First-principles data

With r2SCAN+U, we obtain for Mg30ZnNiO32 in P4/mmm, No. 123 a mean Bader basin volume (Mg) of 4.4 Å³, a mean Bader basin volume (Zn) of 8.4 Å³, a mean Bader basin volume (Ni) of 8.7 Å³ and a mean Bader basin volume (O) of 13.9 Å³.